Computed values

Within GGA-PBEsol, a slab model of the (110) surface of BaSr2Zn (about 8 Å thick (on the ordered crystal's own axes), with Ca for the outermost Ba) (remark: doubtful) is found to have a density of states N(E) averaged over approximately EF ± 0.2 eV of 1.153 states/eV per atom. Within HSE06+D3(BJ), a two-dimensional crystal of tetragonal Pd5SnTe2 (No. 139) (2 layers) is found to have a density of states N(E) averaged over approximately EF ± 0.2 eV of 0.322 states/eV per atom. The (110) surface of LaYPt2 (Amm2) (10.2 Å film) was studied in r²SCAN, where its density of states N(E) averaged over approximately EF ± 0.2 eV equals 0.790 states/eV per atom. A (110) slab of tetragonal Al2CuNi3 (No. 123) (8.2 Å film) was studied in LDA, where its density of states N(E) averaged over approximately EF ± 0.2 eV equals 0.497 states/eV per atom. Within HISS, rhombohedral Au3InMg4 (No. 166) is found to have a density of states N(E) averaged over approximately EF ± 0.2 eV of 0.226 states/eV per atom. The (11-20) surface of MgGa (P-6m2) (6.3 Å film) was studied in r2SCAN+SOC (remark: doubtful), where its density of states N(E) averaged over approximately EF ± 0.2 eV equals 0.409 states/eV per atom. A (110) slab of tetragonal PtRh4Ti5 (No. 123) (6.1 Å film) was studied in r2SCAN+SOC, where its density of states N(E) averaged over approximately EF ± 0.2 eV equals 0.872 states/eV per atom. Within HISS, a (10-10) slab of hexagonal CGaV2 (No. 194) (12.6 Å film) is found to have a density of states N(E) averaged over approximately EF ± 0.2 eV of 0.448 states/eV per atom. Within GGA-PBEsol, tetragonal Fe2O3Se2Sm2 (No. 139) is found to have a density of states N(E) averaged over approximately EF ± 0.2 eV of 2.054 states/eV per atom, a degree of spin polarisation around EF of 68.65 % and a maximum local spin moment of 5.080 μB. Within HSE, a (100) slab of monoclinic AlGa4In (No. 12) (10.2 Å film) (remark: doubtful) is found to have a density of states N(E) averaged over approximately EF ± 0.2 eV of 0.328 states/eV per atom. A (0001) slab of hexagonal BaMg3 (No. 194) (8.1 Å film) was studied in HSE (remark: doubtful), where its density of states N(E) averaged over approximately EF ± 0.2 eV equals 0.944 states/eV per atom. A (010) slab of monoclinic IrLa2Pd (No. 11) (6.5 Å film) was studied in r²SCAN, where its density of states N(E) averaged over approximately EF ± 0.2 eV equals 0.773 states/eV per atom. A slab model of the (101) surface of Hf3PdRu2 (about 12 Å thick ({310} on the underlying cubic axes), with Fe for the outermost Ru) was studied in r²SCAN, where its density of states N(E) averaged over approximately EF ± 0.2 eV equals 0.642 states/eV per atom, its degree of spin polarisation around EF equals 5.39 % and its maximum local spin moment equals 2.803 μB. Within HSEsol, a (101) slab of tetragonal cobalt digermanide (CoGe2) (No. 140) (5.6 Å film) is found to have a density of states N(E) averaged over approximately EF ± 0.2 eV of 0.287 states/eV per atom. Within r²SCAN, FeB-type hafnium monosilicide is found to have a density of states N(E) averaged over approximately EF ± 0.2 eV of 0.198 states/eV per atom. Within GGA-PBEsol, a (100) slab of tetragonal Nb6PdW (No. 139) (4.6 Å film) is found to have a density of states N(E) averaged over approximately EF ± 0.2 eV of 1.333 states/eV per atom. Within HSE, a (11-20) slab of hexagonal IrMn2N (No. 187) (4.0 Å film) is found to have a density of states N(E) averaged over approximately EF ± 0.2 eV of 0.278 states/eV per atom, a degree of spin polarisation around EF of 34.20 % and a maximum local spin moment of 3.800 μB. The (110) surface of MnIrCoAl (F-43m) (4.1 Å film) was studied in HSE, where its density of states N(E) averaged over approximately EF ± 0.2 eV equals 0.247 states/eV per atom and its maximum local spin moment equals 4.070 μB. A (11-20) slab of rhombohedral Ga4PdRh2Y (No. 166) (10.5 Å film) was studied in WC, where its density of states N(E) averaged over approximately EF ± 0.2 eV equals 0.527 states/eV per atom. Within vdW-DF3-opt1, a (010) slab of orthorhombic Al2NbNiRu2 (No. 38) (6.3 Å film) is found to have a density of states N(E) averaged over approximately EF ± 0.2 eV of 0.726 states/eV per atom. Within r2SCAN+rVV10, a (010) slab of orthorhombic MgN5Ti4 (No. 71) (4.2 Å film) is found to have a density of states N(E) averaged over approximately EF ± 0.2 eV of 0.298 states/eV per atom. orthorhombic CHf2NZr2 (No. 65) was studied in r²SCAN, where its density of states N(E) averaged over approximately EF ± 0.2 eV equals 0.479 states/eV per atom. Within HISS, a (110) slab of orthorhombic Ga2Ta3Zr (No. 42) (6.7 Å film) is found to have a density of states N(E) averaged over approximately EF ± 0.2 eV of 0.527 states/eV per atom. Within r²SCAN, the (100) surface of WRu4Al3 (I4/mmm) (10.6 Å film) is found to have a density of states N(E) averaged over approximately EF ± 0.2 eV of 0.510 states/eV per atom.